First-principles data

crystal & symmetry & theory & remark & energy of mixing from SnN2 and SnP2 in the Pa-3 structure [meV/atom] \\
\hline
Sn2PN3 & P21 & WC & doubtful: it includes the strain energy of another functional's geometry & 133.9 \\
Sn4P7N & R3 & SG4 & doubtful: it includes the strain energy of another functional's geometry & 49.28 \\